First-principles data

LiB₂PN₄ (I-42m, #121) by r²SCAN => volume 7.1 Å³ per atom
CoPt2O (C2/m) by r²SCAN => magnetic moment 0.00 μB per atom
ScNbSi₂O₈ (I-4m2, #119) by r²SCAN => hole self-trapping energy 0.30 eV, depth of the self-trapped hole's level 1.05 eV
WAs₂S₂ (Pc, #7), hydrogen in an interstitial position by the study of a defect (r²SCAN+rVV10, against HSE06's band edges) => defect's formation energy in mid-gap, under the growth that favours it 1.65 eV
zinc blende ZnTe by DD-r²SCANH with spin-orbit coupling => excess of the least direct gap over the band gap by DD-r2SCANH 0.00 eV
Ti₅GeC₂N₂ (P6₃/mmc, #194) by r²SCAN => formation energy -1.36 eV per atom
LaPt₃ (210) surface (Pm-3m, #221) by r²SCAN => work function 3.64 eV
CaNi₄B (P6/mmm, #191) by r²SCAN => shear modulus 66 GPa, Young's modulus 174 GPa